zinc-blende ZnS, $\mathrm{Al_{Zn}}$–$\mathrm{V_{S}}$ complex, charge -1, atom: Al with 3 S at 2.32 to 2.43 Å and 1 Zn at 2.49 Å, part of the defect / HSE06 ΔSCF on r2SCAN geometries (remark: such values missed their lab check, which had only other elements) / Al 2p binding energy minus that of aluminum substituting for zinc in charge state +1 -1.84 eV
P63mc 4H-SiC with 1.56% substitution of C by Cd (7.6×10²⁰ cm⁻³), periodic array of neutral dopants, site beside 4 Si (hexagonal), at the undoped r2SCAN lattice, site symmetry 3m, no spin-orbit coupling / TASK on r2SCAN geometries (remark: not checked against measurements) / calculated mean energy of the second-lowest minority-spin impurity band in the gap above the valence band edge 2.74 eV / calculated minimum of the second-lowest minority-spin dopant-induced band in the gap relative to the valence band maximum 2.47 eV / calculated upper band edge of the second-lowest minority-spin defect band in the gap, relative to the valence band top 2.97 eV / occupation of the second minority-spin in-gap impurity band counted up from the lowest 0.0 % / percentage of the second-lowest minority-spin in-gap impurity band on Cd 30 % / proportion of the second-lowest in-gap impurity band localised on the neighbours of Cd (minority spin) 28 %
diamond cubic Si [No. 227], $\mathrm{Au_{Si}}$–$\mathrm{N_{Si}}$ complex, net spin 1 μB at charge +1 and 2 μB at charge 0 / HISS (remark: the spin is unsure; such values missed their lab check) / FWHM at 0 K of the luminescence from electron capture by a centre of charge +1 0.12 eV
the aqueous cleavage of the Si-N bond of Si(OH)3-NH2 (a cluster model of silicon nitride) by HF, 6 further explicit waters, etchant at 1 mol/L, associative path / PBE0-D3(BJ)/SMD//B3LYP-D4 (remark: this method missed its lab check; ωB97M-V's Si-N barriers are far below those from measured etch rates) / largest free energy barrier at 25 °C measured from the reactants or any preceding minimum 36.1 kJ mol⁻¹ / per-bond log10 TST rate (rate in s⁻¹) for 1 M etchant at T = 25 °C 6.5
antiferrodistortive SrTiO$_3$, point defect $\mathrm{Mo_{Ti}}$, charge 0, spin 1, about C4h symmetry, nucleus: Ti with 6 O at 1.88 to 1.99 Å, 3.9 Å from the atom with the most spin, mean of 2 alike / PBEsol on HSE06 geometries (remark: hardly checked against measurements for such a metal; some of the distortion may be the host's own; the orbital term is left out, and may be large) / axial component of the ⁴⁷Ti hyperfine tensor, (A∥ − a$_{iso}$)/2 -0.43 MHz
monolayer SnGeS$_2$ in the SnS structure, Ge and S on top, Sn and S at the bottom, in a form with no polar shift, on the polar form's lattice / PBEsol (remark: not checked against measurements) / total-energy difference E − E(polar) 99.07 meV per 4-atom cell
aqueous-phase Si–H bond scission in SiH$_3$-H by water (aided by H$_3$PO$_4$), 3 further explicit waters, etchant at 1 mol/L, direct path with no adduct / LC-ωPBE-D3(BJ)/SMD//B3LYP-D4 (remark: this method missed its lab check) / largest free energy barrier at 25 °C measured from the reactants or any preceding minimum 125.9 kJ mol⁻¹ / per-bond log10 TST rate (rate in s⁻¹) for 1 M etchant at T = 25 °C -9.3
bulk crystalline HfF$_4$ [C2/c], etch reaction HfF4(s) + 4 CH3SH(g) → Hf(SCH3)4(g) + 4 HF(g) / RPBE//r2SCAN+rVV10 (remark: only r2SCAN+rVV10 has a lab check's verdict) / ΔE$_{rxn}$ per atom removed (overall reaction) 4.46 eV
amorphous Si$_2$N$_2$O with 1.7 × 10¹⁴ NH$_2$/cm², 3.4 × 10¹⁴ OH/cm² and 3.4 × 10¹⁴ NH/cm², etch step (*N)(*O)2Si(NH2) + HF(g) → (*N)(*O)2SiF + NH3(g) (HF replacing NH2), at the Si that starts bonded to O at 1.63, O at 1.64, N at 1.71 and N at 1.72 Å, whose 1.71 Å bond breaks, 1.18 nm² cell / r2SCAN+rVV10 (remark: one patch of a glass that a learned potential made; one site of one small amorphous model; the surface is metastable, as it has a lower form) / Hirshfeld atomic charge q(N) of the reacting atom at the TS -0.12 e / Hirshfeld atomic charge q(F) of the reacting atom at the TS -0.29 e / Hirshfeld atomic charge q(H) of the reacting atom at the TS 0.13 e
amorphous Ga$_2$O$_3$, O atom (bonded to 3 Ga; to 4 Ga without the defect; 2.19 Å from the defect) at an O vacancy (charge +2; the missing O was bonded to 3 Ga; nearest metals Ga at 2.1 Å, Ga at 2.1 Å, Ga at 2.2 Å, Ga at 3.1 Å and Ga at 3.1 Å) / r²SCAN (remark: not checked against measurements; a learned potential made the glass; without the cell's charged background, about 0.2 eV higher per unit of positive charge; with the core hole its sign may differ) / O 1s BE shift (initial state only) vs. mean O BE of the defect-free film 0.12 eV / initial-state O 1s core-level shift (CLS) from the same atom's binding energy in the pristine structure 0.48 eV
interstitial In atom in the vicinity of the a-Al$_2$O$_3$/a-InGa$_3$Zn$_2$O$_8$ interface, 5.7 Å into the amorphous InGa3Zn2O8 from interface 2, bonded to 6 O at charge +3, bonded to 1 In + 3 O at charge +1 / HSE06 (remark: one site in one model; not converged with the cell's size; this method missed its lab check) / effective correlation energy U_eff at charge state +2 -1.14 eV
diamond-cubic Ge [Fd-3m], B on Ge's site next to N on Ge's site, net spin 0 μB at charge 0 and 1 μB at charge -1 / DD-r2SCAN (remark: the pair isn't bound at some charges; such barriers missed their lab check, and real ones can be far lower) / nonradiative electron capture barrier in the Marcus approximation, charge state 0 before capture 0.09 eV / Marcus barrier height for hole trapping at the defect with charge -1 0.66 eV